DFT results

harmonic transition-state theory on rev-vdW-DF2 run on the reaction Ru(tmm)(CO)3* → Ru(tmm)(CO)2* + CO* on Ru(0001) precovered with 7.5 H per nm², 1.59 nm² cell, tmm: trimethylenemethane (remark: this method missed its lab check on clean surfaces' barriers; an adsorbed state may be short-lived; no saddle, as the path falls straight to the products; may be too fast, as any rise to the separated fragments isn't counted) finished: log10 of the forward rate coefficient in s⁻¹ at 200 °C = 12.2, log10 of the forward rate coefficient in s⁻¹ at 300 °C = 12.3, log10 of the forward rate coefficient in s⁻¹ at 400 °C = 12.4
harmonic transition-state theory on RPBE//rev-vdW-DF2 run on SiF4* dissociation to SiF3* + F* on Si/Mo(110) with 14.3 Si atoms/nm², surface cell area 1.12 nm² finished: log10 of the forward rate coefficient in s⁻¹ at 200 °C = -1.7, log10 of the forward rate coefficient in s⁻¹ at 300 °C = 0.6, log10 of the forward rate coefficient in s⁻¹ at 400 °C = 2.2, log10 of the backward rate constant in site⁻¹ s⁻¹ at 300 °C and unit coverages = 2.4, log10 γ at 300 °C, γ = reaction probability per gas-surface collision = -15.3